First-principles data

TaVGe(100) surface (#129), 8.9 Å film | r²SCAN | workfunction: 4.26 eV
TiTa(001) surface (#129), 19.3 Å film | r2SCAN+rVV10 | workfunction: 3.37 eV
Ta$_2$Nb$_3$Ru(010) surface (#65), 20.4 Å film | GGA-PBEsol | workfunction: 4.50 eV
HfTa3C2As2 (P3m1), (11-20) surface, 5.0 Å film | HISS | workfunction: 4.31 eV
HfTaS2Se2 (P2/m), sheet, 1 layer | r2SCAN+rVV10 (remark: doubtful) | workfunction: 5.06 eV
BaPdP(110) surface (#109), 12.4 Å film | r²SCAN | workfunction: 3.04 eV
Pt3TeS2Se3, P substituting for Se (site 3 of 3) in a sheet, 1 in 9 | WC (remark: doubtful) | workfunction: 4.90 eV
YMnFeGe$_2$, (100)-oriented slab, about 8 Å thick, with Cu for the outermost Mn | GGA-PBEsol | workfunction: 4.11 eV
BaNi$_2$Ge(11-20) surface (#166), 8.2 Å film | vdW-DF | workfunction: 2.24 eV
Ca2HfIr3 (P63/mmc), (10-10) surface, 14.7 Å film | rMS-RPBEl | workfunction: 3.04 eV
Sc$_3$In$_2$Se$_6$(010) surface (#12), 17.3 Å film | HSE | workfunction: 5.15 eV
VIr$_8$(100) surface (#139), 8.1 Å film | r²SCAN | workfunction: 4.77 eV
TaAu$_5$(100) surface (#12), 6.0 Å film | r²SCAN | workfunction: 4.42 eV
Sc2Ag2Al (Cmmm), (110) surface, 8.4 Å film | r²SCAN | workfunction: 3.26 eV
U$_2$Ni$_2$Sn(100) surface (#127), 10.0 Å film | r²SCAN (remark: doubtful: the cell isn't fully relaxed) | workfunction: 2.99 eV
Ni$_3$Ga$_2$Al(10-10) surface (#164), 10.5 Å film | GGA-PBEsol | workfunction: 4.76 eV
La$_2$CrAl$_3$(10-10) surface (#194), 4.9 Å film | HSE | workfunction: 2.85 eV
BaIr2In5 (Immm), (100) surface, 10.9 Å film | GGA-PBEsol | workfunction: 3.88 eV
La2Pd6Sn (P-3m1), (10-11) surface, 11.6 Å film | HSE | workfunction: 2.74 eV
BaPdGe$_3$, (100)-oriented slab, about 9 Å thick, with Ni for the outermost Pd | HSE | workfunction: 3.69 eV
MnFeS$_2$ (#115), 2D sheet, 2 layers | HSEsol (remark: doubtful) | workfunction: 5.79 eV
Sc$_3$Sb$_2$Te, (010)-oriented slab, about 12 Å thick ({110} on the underlying cubic axes), with Bi for the outermost Sb | rVV10 | workfunction: 4.18 eV
TaW4 (I4/m), (100) surface, 10.7 Å film | DFT-LDA | workfunction: 4.21 eV
Rh2AgGa2 (P4/mbm), (100) surface, 10.6 Å film | GGA-PBEsol | workfunction: 4.58 eV
MgSc2Pd4Sn (R-3m), (11-20) surface, 11.4 Å film | GGA-PBEsol | workfunction: 4.01 eV
Hf$_4$NiGe$_4$(110) surface (#12), 6.9 Å film | r²SCAN | workfunction: 4.50 eV
MnFe$_4$(0001) surface (#166), 12.1 Å film | optPBE-vdW | workfunction: 4.36 eV
CaAuAgIn(110) surface (#216), 7.3 Å film | optB88-vdW | workfunction: 3.82 eV
CaCuIn$_2$(010) surface (#63), 5.3 Å film | r²SCAN (remark: doubtful) | workfunction: 3.11 eV
Sc$_6$Se$_5$S(010) surface (#12), 17.1 Å film | GGA-PBEsol | workfunction: 3.16 eV
RbSb(010) surface (#14), 14.3 Å film | GGA-PBEsol | workfunction: 2.98 eV
Ti$_2$Ni, (101)-oriented slab, about 14 Å thick ({310} on the underlying cubic axes), with Sc for the outermost Ti | DFT-LDA | workfunction: 2.28 eV